DFT results

When the (110) surface plane of Mn2FeGa2Al intermetallic [Pmm2] is calculated with r²SCAN, the E_ad of H using r²SCAN is -0.41 eV.